Simulation summary

compound; space group; case; functional; remark; energy of the lowest plasmon for the best-conducting or the mean polarisation [eV]
Sc4Sb3Te; P63/mmc, #194; -; r2SCAN+rVV10, for the best-conducting or the mean polarisation; above a zero of ε1 at 0.78 eV that is too damped to count; 15.95
Hf6CN2; P-31m; -; r2SCAN, for the best-conducting or the mean polarisation; above a zero of ε1 at 1.42 eV that is too damped to count; 16.89
Pa3Ni2B2N3; I4/mmm, #139; -; r2SCAN, for the best-conducting or the mean polarisation; above a zero of ε1 at 0.81 eV that is too damped to count; 17.86
Zn2ZrGe2; P-3m1, #164; -; r2SCAN, for the best-conducting or the mean polarisation; above a zero of ε1 at 0.79 eV that is too damped to count; 15.78
D019 Ti3In; P63/mmc; -; r2SCAN, for the best-conducting or the mean polarisation; above a zero of ε1 at 0.11 eV that is too damped to count; 14.44
Al2Pt5Y; I4/mmm, #139; -; r2SCAN, for the best-conducting or the mean polarisation; above a zero of ε1 at 0.79 eV that is too damped to count; 16.20
Ca3ZnSi2; Pnma; -; r2SCAN, for the best-conducting or the mean polarisation; above a zero of ε1 at 0.61 eV that is too damped to count; 12.75
L12 MnNi3; Pm-3m; -; r2SCAN, for the best-conducting or the mean polarisation; above a zero of ε1 at 1.66 eV that is too damped to count; 7.74
cubic antiperovskite AlLa3N; -; -; r2SCAN, for the best-conducting or the mean polarisation; above a zero of ε1 at 0.58 eV that is too damped to count; 11.43
V6MoMn; R-3m; -; r2SCAN, for the best-conducting or the mean polarisation; above a zero of ε1 at 2.10 eV that is too damped to count; 10.51
MnAl12; Im-3; -; r2SCAN, for the best-conducting or the mean polarisation; above a zero of ε1 at 0.55 eV that is too damped to count; 16.60
CdTi2C; P63/mmc, #194; -; r2SCAN, for the best-conducting or the mean polarisation; above a zero of ε1 at 1.41 eV that is too damped to count; 12.45
NdPrSb4; C2/m, #12; -; r2SCAN, for the best-conducting or the mean polarisation; above a zero of ε1 at 2.00 eV that is too damped to count; 14.80
Cd3Na13; Amm2, #38; -; r2SCAN+rVV10, for the best-conducting or the mean polarisation; -; 6.99
Sc3GeTe2; Fddd; -; r2SCAN, for the best-conducting or the mean polarisation; -; 0.87
ScAg3; Pmmn; -; r2SCAN, for the best-conducting or the mean polarisation; above a zero of ε1 at 2.92 eV that is too damped to count; 9.65
Ga9Cu2Y3; Immm, #71; -; r2SCAN, for the best-conducting or the mean polarisation; above a zero of ε1 at 1.07 eV that is too damped to count; 14.48
rock-salt terbium monotelluride; -; -; r2SCAN, for the best-conducting or the mean polarisation; above a zero of ε1 at 2.35 eV that is too damped to count; 13.82
Sc4TiN5; I4/m; wavelength: 555, thickness: 200; PBEsol, for the best-conducting or the mean polarisation; -; 1.38
ZrSc2; C2/m, #12; -; r2SCAN, for the best-conducting or the mean polarisation; above a zero of ε1 at 0.86 eV that is too damped to count; 6.20
Sc3AsTe; P21/m, #11; -; r2SCAN+rVV10, for the best-conducting or the mean polarisation; above a zero of ε1 at 1.45 eV that is too damped to count; 16.54
TiNbO4; Cmmm; wavelength: 633, thickness: 10; PBEsol, for the best-conducting or the mean polarisation; -; 1.73
PdScSi; Pnma, #62; -; r2SCAN, for the best-conducting or the mean polarisation; above a zero of ε1 at 1.12 eV that is too damped to count; 16.70
Cu2Ca3Ge3; Cmcm, #63; -; r2SCAN, for the best-conducting or the mean polarisation; above a zero of ε1 at 1.29 eV that is too damped to count; 13.95